First-principles data

Calculations on gaseous Co(MeCp)2 (name: bis(methylcyclopentadienyl)cobalt) with PBE0-D3(BJ)//ωB97X-D3(BJ) (remark: the double hybrid and the other functionals disagree) yield an IE_v of 5.45 eV and an adiabatic ionisation energy of 5.25 eV. With PBE0-D3(BJ)//ωB97X-D3(BJ), we obtain for gaseous TaPhF4 (name: tetrafluoro(phenyl)tantalum) (remark: not checked against measurements) an IE_v of 9.67 eV, an adiabatic ionisation energy of 9.24 eV, a vertical first electron affinity of 0.86 eV, an adiabatic EA of 1.26 eV and an anion VDE of 1.69 eV. Calculations on gaseous PtI4 (name: platinum tetraiodide) with B2GP-PLYP-D3(BJ)//ωB97X-D3(BJ) (remark: not checked against measurements; includes a large, rough spin-orbit shift) yield an IE_v of 8.50 eV. Calculations on gaseous Hacnac (name: 4-methylamino-3-penten-2-one) with PBE0-D3(BJ)//ωB97X-D3(BJ) yield an IE_v of 7.75 eV and an adiabatic ionisation energy of 7.54 eV. Calculations on gaseous SnCl2(NMe3) (name: dichloro(trimethylamine)tin) with ωB97M-V//ωB97X-D3(BJ) (remark: not checked against measurements) yield an IE_v of 8.82 eV, an adiabatic ionisation energy of 8.35 eV, an electron affinity (adiabatic, anion in loosely held pieces) of 0.67 eV and a vertical detachment energy of the anion (weakly bound fragments) of 1.91 eV. Calculations on gaseous GaClBr2 (name: dibromochlorogallium) with CCSD(T)//ωB97X-D3(BJ) yield an IE_v of 11.10 eV. With ωB97M-V//ωB97X-D3(BJ), we obtain for gaseous SiBr(NMe2)2 (name: bromobis(dimethylamido)silicon) (remark: not checked against measurements) an IE_v of 7.08 eV, an adiabatic ionisation energy of 5.69 eV, a vertical first electron affinity of 0.88 eV, an adiabatic EA of 1.89 eV and an anion VDE of 2.84 eV. With B2GP-PLYP-D3(BJ)//ωB97X-D3(BJ), we obtain for gaseous GaMe2(vinyl) (name: dimethyl(vinyl)gallium) (remark: not checked against measurements) an IE_v of 9.58 eV and an adiabatic ionisation energy of 8.58 eV. Calculations on gaseous BBr3(py) (name: tribromo(pyridine)boron) with r2SCAN-D4//ωB97X-D3(BJ) (remark: not checked against measurements) yield an IE_v of 8.62 eV, an adiabatic ionisation energy of 8.51 eV, a vertical first electron affinity of 1.16 eV, an adiabatic EA of 1.62 eV and an anion VDE of 1.80 eV. Calculations on gaseous In(OAc) (name: (acetato)indium) with r2SCAN-D4//ωB97X-D3(BJ) (remark: not checked against measurements) yield an IE_v of 8.71 eV, an adiabatic ionisation energy of 8.59 eV, a vertical first electron affinity of 0.30 eV, an adiabatic EA of 0.34 eV and an anion VDE of 0.52 eV. Calculations on gaseous TaF5(C2H4) (name: (ethylene)pentafluorotantalum) with B2GP-PLYP-D3(BJ)//ωB97X-D3(BJ) (remark: not checked against measurements) yield an IE_v of 11.95 eV, a vertical first electron affinity of 0.36 eV, an adiabatic EA of 1.65 eV and an anion VDE of 2.88 eV. Calculations on gaseous Zn(OEt) (name: ethoxozinc) with CCSD(T)//ωB97X-D3(BJ) (remark: not checked against measurements) yield an IE_v of 8.27 eV, a vertical first electron affinity of 1.49 eV, an adiabatic EA of 1.71 eV and an anion VDE of 1.99 eV. With r2SCAN-D4//ωB97X-D3(BJ), we obtain for gaseous GeBr2I (name: dibromoiodogermyl radical) (remark: not checked against measurements) an IE_v of 8.74 eV, an adiabatic ionisation energy of 8.01 eV and an adiabatic EA of 3.68 eV. With PBE0-D3(BJ)//ωB97X-D3(BJ), we obtain for gaseous OCH2CF3 (name: 2,2,2-trifluoroethoxyl radical) (remark: not checked against measurements) an IE_v of 11.40 eV, an IE_ad (rearranged cation structure) of 7.95 eV, a vertical first electron affinity of 2.11 eV and an anion VDE of 2.54 eV. With ωB97M-V//ωB97X-D3(BJ), we obtain for gaseous ZrCl3(NHtBu) (name: (tert-butylamido)trichlorozirconium) (remark: not checked against measurements) an IE_v of 9.41 eV, an adiabatic ionisation energy of 8.77 eV, a vertical first electron affinity of 0.58 eV, an adiabatic EA of 1.08 eV and an anion VDE of 1.60 eV. With CCSD(T)//ωB97X-D3(BJ), we obtain for gaseous InCl(PH3) (name: chloro(phosphine)indium) (remark: not checked against measurements) an IE_v of 9.00 eV, an adiabatic ionisation energy of 8.37 eV, a vertical first electron affinity of 0.26 eV, an adiabatic EA of 0.37 eV and an anion VDE of 0.48 eV. Calculations on gaseous SO2Cl2 (name: sulfuryl chloride) with PBE0-D3(BJ)//ωB97X-D3(BJ) (remark: not checked against measurements) yield an IE_v of 12.04 eV, an adiabatic ionisation energy of 11.65 eV, a vertical first electron affinity of 0.96 eV and an anion VDE of 4.38 eV. With PBE0-D3(BJ)//ωB97X-D3(BJ), we obtain for gaseous AlMe(nPr) (name: methyl(propyl)aluminium) (remark: not checked against measurements) an IE_v of 6.83 eV, a vertical first electron affinity of 0.45 eV, an adiabatic EA of 0.86 eV and an anion VDE of 1.07 eV. With ωB97M-V//ωB97X-D3(BJ), we obtain for gaseous InOCl (name: chlorooxoindium) (remark: not checked against measurements) an IE_v of 9.54 eV, an adiabatic ionisation energy of 9.31 eV, a vertical first electron affinity of 0.97 eV and an adiabatic EA of 2.12 eV. With r2SCAN-D4//ωB97X-D3(BJ), we obtain for gaseous In(O2CH) (name: (formato)indium) (remark: not checked against measurements) an IE_v of 9.01 eV, an adiabatic ionisation energy of 8.91 eV, a vertical first electron affinity of 0.39 eV, an adiabatic EA of 0.44 eV and an anion VDE of 0.60 eV. With B2GP-PLYP-D3(BJ)//ωB97X-D3(BJ), we obtain for gaseous Mo(NMe2)2 (name: bis(dimethylamido)molybdenum) (remark: not checked against measurements; spin-contaminated) an IE_v of 6.68 eV, a vertical first electron affinity of 0.24 eV, an adiabatic EA of 0.41 eV and an anion VDE of 0.41 eV. Calculations on gaseous Ta(NEt)Br3 (name: tribromo(ethylimido)tantalum) with ωB97M-V//ωB97X-D3(BJ) (remark: not checked against measurements) yield an IE_v of 9.59 eV, an adiabatic ionisation energy of 9.09 eV, a vertical first electron affinity of 1.12 eV, an adiabatic EA of 1.47 eV and an anion VDE of 1.94 eV. With ωB97M-V//ωB97X-D3(BJ), we obtain for gaseous SiCl3(NEtMe) (name: trichloro(ethylmethylamino)silane) (remark: not checked against measurements) an IE_v of 9.04 eV, an adiabatic ionisation energy of 8.45 eV, an adiabatic EA of 0.19 eV and an anion VDE of 2.36 eV. With ωB97M-V//ωB97X-D3(BJ), we obtain for gaseous Pt(MeCp)Me2 (name: dimethyl(methylcyclopentadienyl)platinum) (remark: not checked against measurements) an IE_v of 6.98 eV, an adiabatic ionisation energy of 6.74 eV, a vertical first electron affinity of 1.17 eV, an adiabatic EA of 1.58 eV and an anion VDE of 2.25 eV. With CCSD(T)//ωB97X-D3(BJ), we obtain for gaseous LaI2(OH) (name: hydroxodiiodolanthanum) (remark: not checked against measurements) an IE_v of 9.22 eV, an IE_ad (rearranged cation structure) of 8.36 eV and an adiabatic EA of 1.34 eV. With r2SCAN-D4//ωB97X-D3(BJ), we obtain for gaseous MoCl2(CO)3 (name: tricarbonyldichloromolybdenum) (remark: not checked against measurements; a ground state's spin is unsure) an IE_v of 8.75 eV, an adiabatic ionisation energy of 8.45 eV, a vertical first electron affinity of 2.43 eV and an adiabatic EA of 3.33 eV. Calculations on gaseous FeS2 (name: iron disulfide) with ωB97M-V//ωB97X-D3(BJ) (remark: not checked against measurements; a ground state's spin is unsure; spin-contaminated) yield an IE_v of 9.48 eV, an IE_ad (rearranged cation structure) of 7.06 eV and a vertical first electron affinity of 3.01 eV. Calculations on gaseous ReBr3 (name: rhenium tribromide) with ωB97M-V//ωB97X-D3(BJ) (remark: not checked against measurements) yield an IE_v of 8.66 eV, an adiabatic ionisation energy of 8.11 eV, a vertical first electron affinity of 2.62 eV, an adiabatic EA of 2.70 eV and an anion VDE of 3.16 eV. Calculations on gaseous GaCl2(StBu) (name: (tert-butanethiolato)dichlorogallium) with ωB97M-V//ωB97X-D3(BJ) (remark: not checked against measurements) yield an IE_v of 9.51 eV, an adiabatic ionisation energy of 9.05 eV, an adiabatic EA of 1.47 eV and an anion VDE of 2.69 eV. With ωB97M-V//ωB97X-D3(BJ), we obtain for gaseous AsH2Me (name: methylarsine) an IE_v of 9.60 eV and an adiabatic ionisation energy of 8.96 eV. Calculations on gaseous SiClBrI2 (name: bromochlorodiiodosilane) with B2GP-PLYP-D3(BJ)//ωB97X-D3(BJ) yield an IE_v of 9.55 eV. With ωB97M-V//ωB97X-D3(BJ), we obtain for gaseous TiCl3(OSiH3) (name: trichloro(siloxo)titanium) (remark: not checked against measurements) an IE_v of 11.44 eV, a vertical first electron affinity of 1.92 eV and an adiabatic EA of 2.67 eV.